First-principles data

[DFT (PBEsol)] TiCrMo₂C₂N₂ [P3m1], superlattice with a 1 + 1 repeat: mean density of states in a window of roughly ±0.4 eV centred on EF = 0.444 states/eV per atom, electron spin polarization in an energy window around EF = -3.07 %, highest spin moment of any atom = 0.332 μ_B
[DFT-LDA] Fe₄Al₃Si [P4/mmm]: mean density of states in a window of roughly ±0.4 eV centred on EF = 1.046 states/eV per atom, electron spin polarization in an energy window around EF = -28.44 %, highest spin moment of any atom = 0.597 μ_B